Calculations on wurtz-stannite Li$_{2}$CdGeO$_{4}$ with AFQMC on cohesion (against r2SCAN) yield an AFQMC correction to the cohesive energy of 0.04 eV atom⁻¹. Calculations on BiAlTeO$_{6}$ (space group P312, No. 149) with AFQMC on cohesion (against r2SCAN) yield an AFQMC correction to the cohesive energy of -0.02 eV atom⁻¹. Calculations on Na2CaO2 (space group P-3m1) with AFQMC on cohesion (against r2SCAN) yield an AFQMC correction to the cohesive energy of -0.08 eV atom⁻¹. With AFQMC on cohesion (against r2SCAN+rVV10), we obtain for BiSc(BO$_{3}$)$_{2}$ (space group R$\bar{3}$, No. 148) an AFQMC correction to the cohesive energy of -0.15 eV atom⁻¹. Calculations on Ba$_{2}$HBr$_{2}$F (space group P4/nmm, No. 129) with AFQMC on cohesion (against r2SCAN) yield an AFQMC correction to the cohesive energy of -0.03 eV atom⁻¹. Calculations on Ba$_{4}$BiSbO (space group I4mm, No. 107) with AFQMC on cohesion (against r2SCAN+rVV10) yield an AFQMC correction to the cohesive energy of -0.30 eV atom⁻¹. With AFQMC on cohesion (against r2SCAN), we obtain for BeSnP2 (space group I-42d) an AFQMC correction to the cohesive energy of 0.07 eV atom⁻¹. Calculations on CaPbTe2 (space group R-3m) with AFQMC on cohesion (against r2SCAN+rVV10) yield an AFQMC correction to the cohesive energy of -0.13 eV atom⁻¹. Calculations on ordered BeGe$_{0.5}$Si$_{0.5}$N$_{2}$ (space group I$\bar{4}$, No. 82) with AFQMC on cohesion (against r2SCAN) yield an AFQMC correction to the cohesive energy of 0.01 eV atom⁻¹. With AFQMC on cohesion (against r2SCAN+rVV10), we obtain for K$_{4}$ZnAs$_{2}$ (space group R$\bar{3}$m, No. 166) an AFQMC correction to the cohesive energy of -0.17 eV atom⁻¹. With AFQMC on cohesion (against r2SCAN), we obtain for CaPbAl$_{4}$O$_{8}$ (space group Imm2, No. 44) an AFQMC correction to the cohesive energy of -0.01 eV atom⁻¹. With AFQMC on cohesion (against r2SCAN), we obtain for CsAsF$_{6}$ (space group R$\bar{3}$, No. 148) an AFQMC correction to the cohesive energy of -0.01 eV atom⁻¹.